Calculated properties

Sr$_{3}$Ir [Cmcm] / optB86b-vdW / D$_{calc}$ 5.42 g/cm³ / formation energy ΔE$_{cp}$ relative to the most competing phases 2 meV per atom / density of states at the Fermi level 0.62 per eV per atom
Ca3Ti2O7 [Cmc21] / r2SCAN meta-GGA / D$_{calc}$ 3.82 g/cm³ / formation energy ΔE$_{cp}$ relative to the most competing phases 11 meV per atom / cohesive energy 6.35 eV atom⁻¹ [expt.: density = 3.75 g/cm³ (annealed at 1200 C)]
PbBiTe$_{2}$ [R$\bar{3}$m] / r2SCAN+rVV10 / D$_{calc}$ 8.38 g/cm³ / formation energy ΔE$_{cp}$ relative to the most competing phases 134 meV per atom / cohesive energy 2.89 eV atom⁻¹ / density of states at the Fermi level 0.56 per eV per atom
KNaCl2 [R-3m] / r2SCAN+rVV10 / D$_{calc}$ 2.15 g/cm³ / formation energy ΔE$_{cp}$ relative to the most competing phases 18 meV per atom / cohesive energy 3.37 eV atom⁻¹ [expt.: Na0.5K0.5Cl (alloy, Fm-3m): density = 2.0538 g/cm³ (X-ray density from lattice constant)]